Crystal; Symmetry; System; Method; Remark; Result
wurtzite aluminium nitride; -; C_N–Ga_Al pair, charge 0, spin 1/2, about C1 symmetry, nucleus: N with 4 Al at 1.89 to 1.91 Å, 3.11 Å from the atom with the most spin; DFT-HSE06; -; integrated p spin density inside the atomic PAW sphere 0.036 electrons
pristine (001) facet of m-HfO2; -; C atom (bonded to 2 F and C, and to O of the surface) of intact adsorbed hexafluorobutadiene, adsorbed at an areal density of 0.95/nm²; r2SCAN on r2SCAN+rVV10 geometries; "the surface is metastable, as it has a lower form; at best metastable, as a reacted form is lower; a bond of the surface opens; less sure, as electrons probably drifted into a level that the hole pulls down"; "Bader charge on C in the core-hole state, including the charge of the hole 0.65 e; ΔN_Bader of the adsorbate (core-hole state minus ground state, overestimates charge transfer) 0.80"
RhCl(CO)2* → Rh(CO)2* + Cl* on Si-terminated RhSi(011) (MnP type, b < a < c) with 7.6 I nm⁻² preadsorbed; -; simulation cell of 1.58 nm² in the surface plane; rev-vdW-DF2; "this method missed its lab check on clean surfaces' barriers; the saddle is mainly another motion than the bond's breaking"; activation energy from the adsorbed reactant 1.07 eV
O-doped 4H-SiC (P6₃mc, 1.56% of Si sites substituted, 7.6×10²⁰ cm⁻³); -; periodic array of neutral dopants, hexagonal site beside 4 C, at the undoped r2SCAN lattice, site symmetry m, no SOC; HSE06 on r2SCAN geometries; "not checked against measurements; another form is close in energy, and other methods may prefer it"; "shift due to doping of the lowest-lying minority-spin state of the split conduction band minimum (CBM) -0.009 eV; spectral weight, lowest split CBM level (minority spin) 26 %; doping-induced shift of the second-lowest level of the split conduction band edge (minority spin) 0.074 eV; spectral weight of the second-lowest-energy component of the split conduction band minimum in the minority-spin channel 52 %"
lanthanum interstitial in amorphous MgSiO3; -; charge q = +3, EF − E_VBM = Eg/2, mean of the per-cell minimum-energy sites; PBEsol on r2SCAN geometries; "not checked against measurements; a learned potential made the glass"; "solution energy with bulk lanthanum as the reference state -4.41 eV; E_sol (ref. free La atom) -9.15 eV"
hydroxylated (101) face of α-cristobalite SiO2 with 4.9 OH nm⁻² present as single silanols; -; "band of the bend of OH bonded to Si (mixed with the bend of CH bonded to two C and Hf; one mode per cell) at the reacting site after the step O-Hf(C5H5)2Cl* + H2O → O-Hf(C5H5)2(OH)* + HCl (earlier: HfCp2Cl2 binds at O-H and loses Cl as HCl), lateral cell size 1.6 nm²"; r2SCAN+rVV10; "not checked against measurements; the product may have lower forms"; per-cell infrared absorption intensity for light polarized normal to the surface 43 km/mol
amorphous In-Ga-Zn-O (In:Ga:Zn = 3:1:1); -; "Ga atom (bonded to 4 O; 3.69 Å from the defect) at an O vacancy (charge 0; the missing O was bonded to 3 In; nearest metals In at 1.7 Å, In at 1.9 Å, In at 2.0 Å, In at 3.6 Å and Zn at 3.7 Å)"; DFT-r2SCAN; "not checked against measurements; a learned potential made the glass; with the core hole its sign may differ"; "Ga 1s binding energy shift without final-state effects, relative to the Ga average in the defect-free film -0.02 eV; initial-state Ga 1s core-level binding energy shift relative to the same atom in the defect-free structure 0.07 eV"
4H-carborundum; #186; Cl_C–Sc_Si pair, 4H host, complex of charge -2 spanning the C site (4 Si atoms 1.88–1.90 Å away) and the Si site (4 C atoms 1.88–1.89 Å away); DFT-r2SCAN; -; "Bader atomic charge at a single Si site (distance to defect centre: 2.6 Å) 2.72 e; Bader atomic charge at a single C site (distance to defect centre: 2.6 Å) -2.64 e; mean Bader charge on 2 C atoms at 2.7 Å from the defect centre -2.64 e; Bader atomic charge at a single C site (distance to defect centre: 2.9 Å) -2.79 e; Bader atomic charge at a single Si site (distance to defect centre: 2.9 Å) 1.85 e; Bader atomic charge at a single Si site (distance to defect centre: 3.0 Å) 1.91 e"
β-Si3N4(0001) with 6.0 NH2 and 6.0 NH per nm²; -; reaction N-H* + YCp3 → N-Y(C5H5)2* + CpH (first ligand exchange), 1.50 nm² cell; HSE06-D3(BJ)//r2SCAN+rVV10; not checked against measurements; "ΔE_ads of the pre-reaction complex (negative when bound) -1.15 eV; reaction energy from separated reactants to separated products 0.47 eV; reaction energy from separated reactants to separated products at the most favorable site found 0.23 eV; energy of reaction with all products still adsorbed, relative to the isolated reactants -0.13 eV; desorption energy of the gas-phase product 0.61 eV"
TiSi2(001) (Strukturbericht C54, clean surface); -; "C atom (bonded to N and 3 C; C-N 1.49 Å, C-C 1.53 to 1.54 Å) of intact adsorbed W(NtBu)2(NMe2)2, adsorbed at an areal density of 0.64/nm²"; PBEsol ΔSCF on r2SCAN+rVV10 geometries; "not checked against measurements; the thin slab distorts; the surface is metastable, as it has a lower form; partly dissociated, with a bond stretched by over 18%; a bond of the surface opens"; core-level C 1s binding-energy shift (relative to C bonded to N and 3 C in gaseous W(NtBu)2(NMe2)2, after adding the adsorbate-free surface's work function) -1.55 eV
bare bixbyite Y2O3(111) surface; -; reaction Y(dmae)3* + 3 H* (on O) → Y vacancy holding 3 H + Y(dmae)3(g) (dmae = 2-dimethylaminoethoxide) at a top Y atom (originally bonded to 5 O), lateral cell area of 1.94 nm²; r2SCAN+rVV10; "not checked against measurements; a state may be metastable"; desorption energy of the volatile etch product 6.82 eV
CH3CH(CH3)OH adsorbed on Mo(110) precovered with 1.1 PhMe per nm²; -; simulation cell of 1.75 nm² in the surface plane; r2SCAN+rVV10//rev-vdW-DF2; "the same calculation in rev-vdW-DF2 missed its lab check on clean surfaces; the clean surface's cell may differ in width"; change in E_ads with respect to the pristine surface (positive = less strongly bound) 0.17 eV